Computed values

compound & space group & system & theory & remark & result \\
\hline
CuZnF$_5$ & #15 & neutral zinc vacancy, 28-atom cell & r2SCAN+D4 & not the ground state & net spin moment of the cell 6 μB; largest spin moment on one atom 1.123 μB \\
Cu$_3$Nb$_2$O$_8$ & #2 & (010) slab, 14.4 Å film & vdW-DF2 & not the ground state & density of states within about 0.2 eV of the Fermi level 0.469 states/eV per atom; spin polarisation near the Fermi level -6.18 %; largest spin moment on one atom 0.543 μB \\
YC2 & C2/m & - & PBEsol & - & density of states within about 0.4 eV of the Fermi level 0.137 states/eV per atom \\
Ir$_8$Co & #139 & (100) slab, 8.0 Å film & r2SCAN & doubtful & work function 4.89 eV \\
Fe$_{13}$Co$_3$ & #123 & neutral cobalt vacancy (site 1 of 3), 32-atom cell & r2SCAN+rVV10 & - & density of states within about 0.4 eV of the Fermi level 0.604 states/eV per atom; spin polarisation near the Fermi level -53.49 %; net spin moment of the cell 78.18 μB; largest spin moment on one atom 2.923 μB \\
Fe$_2$ZrO$_5$ & #63 & neutral oxygen vacancy (next to 3 Fe and 1 Zr), 48-atom cell & DD-RSH-CAM & - & calculated gap between filled and empty levels 2.166 eV; net spin moment of the cell 2 μB; largest spin moment on one atom 4.330 μB \\
Po2Bi2S & R-3m & - & HSE06+D3 & doubtful: the gap is so narrow that the bands may be inverted & electron effective mass 0.04 electron masses \\
TaFe$_2$Al & #123 & lead replacing aluminum, 1 in 8 & PET-OMAD-S+D3(BJ) (machine-learned potential) & - & substitution energy 3.04 eV \\
Pd2In3 & P-3m1 & - & HSEsol & - & density of states within about 0.4 eV of the Fermi level 0.226 states/eV per atom \\
Zr$_3$PdCu$_2$Al$_3$ & #157 & neutral zirconium-on-aluminum antisite, 27-atom cell & rVV10 & - & density of states within about 0.4 eV of the Fermi level 0.649 states/eV per atom \\
KCaBrI$_2$ & #11 & - & PBEsol & - & volume 40.0 Å³ per atom \\
Ca$_6$Ge$_2$O & #14 & - & LC-ωPBE & - & calculated widest gap near the Fermi level 4.992 eV; calculated gap between filled and empty levels 4.992 eV \\